Compound & Space group & System & Functional & M$_{tot}$(with vacancy) − M$_{tot}$(pristine) [Bohr magnetons] \\
\hline
CsAgTe2 & C2/m & neutral Ag vacancy & r2SCAN meta-GGA & 0.00 \\
GaAl2P3 & Cc & neutral Al vacancy & r2SCAN meta-GGA & 3 \\
Zr$_{5}$C$_{3}$N$_{2}$ & R$\bar{3}$m, rhombohedral & V$_\text{N}$[0] center & r2SCAN meta-GGA & 0.00 \\
Al$_{4}$As$_{2}$O$_{9}$ & Pbam, orthorhombic & V$_\text{Al}$[0] center & r2SCAN meta-GGA & 1 \\
AgAlTeSe & I2$_{1}$2$_{1}$2$_{1}$, orthorhombic & V$_\text{Se}$[0] center & r2SCAN+rVV10 & 0.00 \\
Y$_{4}$HfN$_{5}$ & I4, tetragonal & V$_\text{N}$[0] center & r2SCAN meta-GGA & 0.00 \\
ScZrAu$_{4}$ & P4/mmm, tetragonal & V$_\text{Zr}$[0] center & r2SCAN meta-GGA & 0.00 \\
Cd$_{3}$ZnTe$_{4}$ & P$\bar{4}$3m, cubic & V$_\text{Te}$[0] center & r2SCAN+rVV10 & 0.00 \\
Ni$_{5}$ZrO$_{4}$(BO$_{3}$)$_{2}$ & Pmc2$_{1}$, orthorhombic & V$_\text{Ni}$[0] center & r2SCAN+U & 0.00 \\
Mg$_{2}$ZnTe$_{3}$ & Cc, monoclinic & V$_\text{Te}$[0] center & r2SCAN+rVV10 & 0.00 \\
TiMoC$_{2}$ & R$\bar{3}$m, rhombohedral & V$_\text{C}$[0] center & r2SCAN meta-GGA & 0.00 \\
Ag$_{3}$TaSe$_{4}$ & P$\bar{4}$3m, cubic & V$_\text{Ag}$[0] center & r2SCAN meta-GGA & 0.00 \\